Formula, Space group, Method, Result
RuMo5V6, Immm, DFT-r2SCAN, V 3d contribution to N(EF) in states per eV per V atom 0.48; Mo 4d contribution to N(EF) in states per eV per Mo atom 0.41; Ru 4d contribution to N(EF) in states per eV per Ru atom 0.38
Ni3W2Si, Amm2, DFT-r2SCAN, W 5d contribution to N(EF) in states per eV per W atom 0.70; Ni 3d contribution to N(EF) in states per eV per Ni atom 0.72; Si 3p contribution to N(EF) in states per eV per Si atom 0.13
Ga3ZnLa3Ge2, P-62m, DFT-r2SCAN, Ge 4p contribution to N(EF) in states per eV per Ge atom 0.15
Co3Al9Si, P63/mmc, DFT-r2SCAN, Co 3d contribution to N(EF) in states per eV per Co atom 0.33; Al 3p contribution to N(EF) in states per eV per Al atom 0.14; Si 3p contribution to N(EF) in states per eV per Si atom 0.13
Sc3SiN, P4/mbm, DFT-r2SCAN, Sc 3d contribution to N(EF) in states per eV per Sc atom 0.88; Si 3p contribution to N(EF) in states per eV per Si atom 0.10; N 2p contribution to N(EF) in states per eV per N atom 0.054
Al4Ir2RhCa, R-3m, DFT-r2SCAN, Ca 3d contribution to N(EF) in states per eV per Ca atom 0.090; Rh 4d contribution to N(EF) in states per eV per Rh atom 0.12; Ir 5d contribution to N(EF) in states per eV per Ir atom 0.11; Al 3p contribution to N(EF) in states per eV per Al atom 0.10
Sn2Cu5Ti, P4/mmm, DFT-r2SCAN, Ti 3d contribution to N(EF) in states per eV per Ti atom 1.31; Cu 3d contribution to N(EF) in states per eV per Cu atom 0.071; Sn 5s contribution to N(EF) in states per eV per Sn atom 0.013; Sn 5p contribution to N(EF) in states per eV per Sn atom 0.19
Pd2MnNb, P4/mmm, DFT-r2SCAN, Nb 4d contribution to N(EF) in states per eV per Nb atom 0.66; Mn 3d contribution to N(EF) in states per eV per Mn atom 0.34; Pd 4d contribution to N(EF) in states per eV per Pd atom 0.20
Mo2Y5C7, Cmmm, DFT-r2SCAN, Y 4d contribution to N(EF) in states per eV per Y atom 0.24; Mo 4d contribution to N(EF) in states per eV per Mo atom 0.73; C 2p contribution to N(EF) in states per eV per C atom 0.069
Rh2YCa, P4/mmm, DFT-r2SCAN, Ca 3d contribution to N(EF) in states per eV per Ca atom 0.19; Y 4d contribution to N(EF) in states per eV per Y atom 0.39; Rh 4d contribution to N(EF) in states per eV per Rh atom 0.22
AlY, Pbcm, DFT-r2SCAN, Y 4d contribution to N(EF) in states per eV per Y atom 0.83; Al 3p contribution to N(EF) in states per eV per Al atom 0.21
Gd3GaO, Pm-3m, DFT-r2SCAN, Gd 5d contribution to N(EF) in states per eV per Gd atom 0.50; Gd 4f contribution to N(EF) in states per eV per Gd atom 0.067; Ga 4s contribution to N(EF) in states per eV per Ga atom 0.034; Ga 4p contribution to N(EF) in states per eV per Ga atom 0.16; O 2p contribution to N(EF) in states per eV per O atom 0.050
Ba3Nb5O15, P4/mbm, DFT-r2SCAN, Ba 5d contribution to N(EF) in states per eV per Ba atom 0.010; Nb 4d contribution to N(EF) in states per eV per Nb atom 0.45; O 2p contribution to N(EF) in states per eV per O atom 0.015
HfZrCo4B4, P4/mmm, DFT-r2SCAN, Hf 5d contribution to N(EF) in states per eV per Hf atom 0.34; Zr 4d contribution to N(EF) in states per eV per Zr atom 0.39; Co 3d contribution to N(EF) in states per eV per Co atom 0.43; B 2p contribution to N(EF) in states per eV per B atom 0.11
GaAu5Ca6, Immm, DFT-r2SCAN, Ca 3d contribution to N(EF) in states per eV per Ca atom 0.50; Au 5d contribution to N(EF) in states per eV per Au atom 0.051; Ga 4s contribution to N(EF) in states per eV per Ga atom 0.043; Ga 4p contribution to N(EF) in states per eV per Ga atom 0.82
Ag2PdSc, Pmmn, DFT-r2SCAN, Sc 3d contribution to N(EF) in states per eV per Sc atom 0.82; Pd 4d contribution to N(EF) in states per eV per Pd atom 0.14; Ag 4d contribution to N(EF) in states per eV per Ag atom 0.029
GaNi3V2, Cmmm, DFT-r2SCAN, V 3d contribution to N(EF) in states per eV per V atom 0.98; Ni 3d contribution to N(EF) in states per eV per Ni atom 0.41; Ga 4s contribution to N(EF) in states per eV per Ga atom 0.048; Ga 4p contribution to N(EF) in states per eV per Ga atom 0.21
In3Cu8Mg, P3m1, DFT-r2SCAN, Cu 3d contribution to N(EF) in states per eV per Cu atom 0.078; In 5s contribution to N(EF) in states per eV per In atom 0.066; In 5p contribution to N(EF) in states per eV per In atom 0.38
In2ZnIrBa, P4/mmm, DFT-r2SCAN, Ba 5d contribution to N(EF) in states per eV per Ba atom 1.29; Ir 5d contribution to N(EF) in states per eV per Ir atom 0.65; Zn 3d contribution to N(EF) in states per eV per Zn atom 0.007; In 5s contribution to N(EF) in states per eV per In atom 0.020; In 5p contribution to N(EF) in states per eV per In atom 0.41
BaIn2Sn3, P6/mmm, DFT-r2SCAN, Ba 5d contribution to N(EF) in states per eV per Ba atom 0.39; In 5s contribution to N(EF) in states per eV per In atom 0.14; In 5p contribution to N(EF) in states per eV per In atom 0.31; Sn 5s contribution to N(EF) in states per eV per Sn atom 0.11; Sn 5p contribution to N(EF) in states per eV per Sn atom 0.42
Zr6IrPd, I4/mmm, DFT-r2SCAN, Zr 4d contribution to N(EF) in states per eV per Zr atom 0.86; Ir 5d contribution to N(EF) in states per eV per Ir atom 0.45; Pd 4d contribution to N(EF) in states per eV per Pd atom 0.28
Zn4Y, Cmcm, DFT-r2SCAN, Y 4d contribution to N(EF) in states per eV per Y atom 1.04; Zn 3d contribution to N(EF) in states per eV per Zn atom 0.009
AlPtSr2, R3m, r2SCAN+rVV10, Sr 4d contribution to N(EF) in states per eV per Sr atom 0.71; Pt 5d contribution to N(EF) in states per eV per Pt atom 0.23; Al 3p contribution to N(EF) in states per eV per Al atom 0.90
La6AuZn2, Fmmm, DFT-r2SCAN, La 5d contribution to N(EF) in states per eV per La atom 0.92; La 4f contribution to N(EF) in states per eV per La atom 0.096; Au 5d contribution to N(EF) in states per eV per Au atom 0.14; Zn 3d contribution to N(EF) in states per eV per Zn atom 0.013